BaLiZnAl in #160 was studied in GAM, where its ΔEf equals 0.3 eV per atom.